DFT results

* the aqueous oxidation of the In-P bond of In(OH)2(H2O)-PH2 (a cluster model of InP) by HO2⁻, 3 further explicit waters, etchant at 1 mol/L, multistep oxidation: PBE0-D3(BJ)/SMD//B3LYP-D4 (remark: this method missed its lab check; includes the metal's uptake of water; the metal may hold too few waters) Gibbs energy of the third intermediate relative to the separated reactants (with the bond whole and a new group other than water on the metal after the oxidant has split, 25 °C) -313.0 kJ/mol, Gibbs energy of the fourth transition state relative to the separated reactants (In-P breaks, 25 °C) -306.1 kJ/mol, Gibbs energy of the product complex relative to the separated reactants (25 °C) -331.4 kJ/mol
* gas-phase dissociation GaMe3(NHMe2) → GaMe3 + HNMe2: r²SCAN-D4//ωB97X-D3(BJ) (remark: not checked against measurements) bond dissociation energy at 0 K 0.88 eV
* amorphous mixed oxide of indium, gallium and zinc in the atomic proportions 4:2:3, O atom (neighbours Ga at 1.86 Å (which has 4 O), Ga at 1.90 Å (4 O), In at 2.18 Å (5 O); 2.46 Å from the defect) at an O vacancy (charge 0; the missing O was bonded to 3 In; nearest metals In at 1.6 Å, In at 2.0 Å, In at 2.2 Å, Ga at 3.0 Å and Zn at 3.2 Å): LAK with a full core hole on r²SCAN geometries (remark: such values missed their lab check; a learned potential made the glass) shift of the onset of the O K-edge absorption (relative to the same atom without the defect) -0.20 eV, shift of the centroid of the O K-edge absorption (relative to the same atom without the defect) -0.02 eV
* unsupported 5-cation-layer Hf₀.₅Zr₀.₅O₂ (101) slab cleaved from the tetragonal P42/nmc phase, indexed on a 3.6 × 3.6 × 5.2 Å cell, Hf and Zr in alternate planes, with 3 NH3 taken up on each face per 45 Å² cell: r²SCAN+rVV10 (remark: not checked against measurements; it may have no barrier to the lower form; some molecules are loosely bound and turn easily; sensitive to the arrangement of H; only metastable) magnitude of the difference between its faces' vacuum levels 0.36 eV, change in ionisation energy from the bare film (from the bulk band edge, mean of both faces) -1.82 eV
* the fourth transition state in the aqueous cleavage of the Si-N bond of Si(NH2)(OH)2-NHSiH3 (a cluster model of silicon nitride) by HF2⁻, 3 further explicit waters, etchant at 1 mol/L, associative path; at this point: Si-N breaks: ωB97M-V/SMD//B3LYP-D4 Si-N Wiberg bond order (bond to the leaving group) 0.21, intrinsic atomic orbital charge on the central Si 1.87 e, intrinsic atomic orbital charge on the leaving N -0.98 e
* low-density amorphous InGaZnO₄ (5.53 g/cm³), O atom (bonded to 3 In; 3.87 Å from the defect) at an O vacancy (charge 0; the missing O was bonded to 2 Ga and 3 Zn; nearest metals Zn at 1.7 Å, Ga at 1.7 Å, Ga at 2.3 Å, Zn at 2.4 Å and Zn at 2.5 Å): HSE06 on r²SCAN geometries (remark: such values missed their lab check; a learned potential made the glass) quadrupole coupling C_Q of ¹⁷O 5.36 MHz
* H-atom loss on electron ionization of gaseous GeHF (products: GeF⁺ + H + 2 e⁻): CCSD(T)//ωB97X-D3(BJ) (remark: not checked against measurements) thermochemical threshold energy at 0 K 10.34 eV
* hydroxylated monoclinic HfO₂(001) slab carrying 7.6 bridging OH groups per square nanometer, band of the bend of OH bonded to two Hf (mixed with the skeletal bend at OH bonded to two Hf; antisymmetric Hf-O stretch of OH bonded to two Hf; the 5th highest in wavenumber of 5 such; one mode per cell) at the reacting site after the step O-H* + HfCl4 → O-HfCl3* + HCl, 1.1 nm² cell: rev-vdW-DF2 (remark: such values missed their lab check in r2SCAN+rVV10; the product may have lower forms; less sure, as it couples to atoms that were held) harmonic wavenumber 514 cm-1
* tetragonal (P42/nmc) ZrO2 with Ge on 12.5% of the cation sites, with the dopants filling adjacent cation planes in turn, normal to the polar phase's c axis, stress-free, Zr28Ge4O64 cell: r²SCAN+rVV10 mean Born effective charge of Ge 3.98 e, mean Born effective charge of Zr 5.40 e, mean Born effective charge of O -2.61 e
* Ti (space group P63/mmc), Mo migration by the vacancy mechanism, on Ti's site, paired with a vacancy of Ti: RPBE on r²SCAN geometries (remark: not checked against measurements) solute-vacancy binding energy (positive if they attract) 0.12 eV
* CdI2-type hafnium disulfide, Al in an interstitial position: HSE06 distance from the Al atom to its nearest neighbour, S (charge +3) 2.44 Å
* wurtzite cadmium selenide (space group #186), Sb-for-Se substitution, with the pure elements as reservoirs: r²SCAN+rVV10 with HSE06 band edges + a polaron self-interaction correction (remark: not checked against measurements) formation energy with Fermi level in mid gap 2.48 eV, most stable charge with Fermi level in mid gap 0.00 e
* bond breaking in a free MgBr molecule to give neutral Mg and Br atoms: B2GP-PLYP-D3(BJ)//ωB97X-D3(BJ) (remark: not checked against measurements) bond dissociation energy at 0 K 2.67 eV
* Si vacancy near the interface of SiO2 on Si(001) under 1.5% biaxial compression, 7.7 Å into the Si from interface 1, at a site bonded to 4 Si: HSE06 (remark: one site in one model; this method missed its lab check) isotropic Si-29 hyperfine coupling of the atom with the most spin (charge state +1) -296.9 MHz
* rhodium metal (Rh) (space group #225), O atom adsorption on the (111) surface, unreconstructed, with the A step (close-packed, with a square microfacet), on the vicinal (557) surface with terraces 13.1 Å wide, one O per 8.0 Å of step, with O at the step, in an hcp hollow, bonded to 2 Rh of the step's edge and 1 Rh of the terrace: r²SCAN+rVV10 on rescaled PBEsol geometries (remark: not checked against measurements; run without spin, though the metal is nearly magnetic) energy relative to its best terrace site -0.11 eV
* β-Si3N4(0001) with 6.0 NH2 and 6.0 NH per nm², band of the Si-C stretch of CH3 bonded to Si (mixed with the skeletal bend at Si bonded to C and three N; rock of CH3 bonded to Si; the lower in wavenumber of 2 such; one mode per cell) at the reacting site after the step N-H* + SiMe2(NMe2)2 → N-SiMe(NMe2)2* + CH4, 1.5 nm² cell: rev-vdW-DF2 (remark: not checked against measurements; the product may have lower forms) infrared intensity (per cell, field normal to the surface) 3.2 km/mol